DD-PBE0 on HSE06 geometries predicts that interstitial C next to interstitial F in diamond cubic Si (space group Fd-3m) (charge 0, spin 1/2, about Cs symmetry, nucleus: F with 1 Si at 1.66 Å, part of the defect, 2.7 Å from the atom with the most spin) (remark: sensitive to the k-mesh) has a Voronoi spin population of the atom of 0.000 electrons.